Calculated properties

amorphous Ga-Zn oxide (Ga:Zn = 5:1), Ga atom (bonded to 4 O; 3.00 Å from the defect) at an O vacancy with one H 2.4 Å away (charge -1; as H on metal; the missing O was bonded to 3 Ga; the metals nearest to the vacant site are Ga at 1.5 Å, Ga at 1.7 Å, Ga at 2.1 Å, Ga at 3.1 Å and Zn at 3.4 Å) / DFT-r2SCAN (remark: not checked against measurements; a learned potential made the glass; metals trap two of the electrons; without the cell's charged background, about 0.2 eV higher per unit of positive charge; with the core hole its sign may differ) / initial-state Ga 1s binding-energy shift (relative to its element's mean in the defect-free film) -0.38 eV / initial-state Ga 1s binding-energy shift (relative to the same atom without the defect) -0.06 eV
non-crystalline Ga-Zn oxide of metal composition Ga:Zn = 2:1, Ga atom (bonded to 4 O; 3.54 Å from the defect) at an O vacancy (charge 0; the missing O was bonded to 3 Ga; nearest metals Ga at 1.3 Å, Ga at 1.8 Å, Ga at 2.9 Å, Zn at 3.4 Å and Ga at 3.5 Å) / DFT-r2SCAN (remark: not checked against measurements; a learned potential made the glass; includes a lasting rearrangement of the glass; with the core hole its sign may differ) / initial-state Ga 1s binding-energy shift (relative to its element's mean in the defect-free film) -0.01 eV / initial-state Ga 1s binding-energy shift (relative to the same atom without the defect) -0.11 eV
amorphous In-Ga-Zn-O (In:Ga:Zn = 1:4:1), Ga atom (bonded to 4 O; 3.74 Å from the defect) at interstitial H (charge +1; as a hydroxyl; nearest metals Zn at 2.4 Å, Ga at 2.5 Å, Ga at 2.5 Å, In at 2.7 Å and In at 2.8 Å) / DFT-r2SCAN (remark: not checked against measurements; a learned potential made the glass; without the cell's charged background, about 0.2 eV higher per unit of positive charge; with the core hole its sign may differ) / initial-state Ga 1s binding-energy shift (relative to its element's mean in the defect-free film) 0.39 eV / initial-state Ga 1s binding-energy shift (relative to the same atom without the defect) 0.09 eV
amorphous In-Ga-Zn-O (In:Ga:Zn = 2:1:1), Ga atom (with a share of the trapped electrons; neighbours O at 1.87, 1.95 and 1.96 Å; nearest metal In at 2.66 Å; 1.62 Å from the defect) at an O vacancy with one H 2.3 Å away (charge -1; as H on metal; the missing O was bonded to 1 In, 1 Ga and 1 Zn; the metals nearest to the vacant site are Ga at 1.6 Å, In at 1.8 Å, Zn at 2.6 Å, Zn at 2.9 Å and Ga at 3.4 Å) / DFT-r2SCAN (remark: not checked against measurements; a learned potential made the glass; metals trap two of the electrons, and in HSE06 such forms are almost never as stable as charge +1; without the cell's charged background, about 0.2 eV higher per unit of positive charge; with the core hole its sign may differ) / initial-state Ga 1s binding-energy shift (relative to its element's mean in the defect-free film) 0.05 eV / initial-state Ga 1s binding-energy shift (relative to the same atom without the defect) 0.09 eV